[HSE06 hybrid DFT] Ge substituting for Ga near the a-Al2O3/a-InGaZnO4 interface, 0.2 Å into the amorphous InGaZnO4 from interface 2, at a site bonded to 5 O, Fermi level at the VBM of amorphous InGaZnO4, against Ge and α-Ga (remark: one site in one model; a hybrid's energy for a metal is a doubtful reference; not checked against measurements): E_form(q = +1) = -1.80 eV
[RPBE//rev-vdW-DF2] SiHCl2 adsorbed on Ni/Si-terminated NiSi(111) precovered with 1.9 dmap per nm², 1.54 nm² cell, dmap: 1-dimethylamino-2-propoxide (remark: the same calculation in rev-vdW-DF2 missed its lab check on clean surfaces; the layer has a lower arrangement that the search missed): E_f [HCl(g)/SiH4(g)/H2(g) reference] = -2.06 eV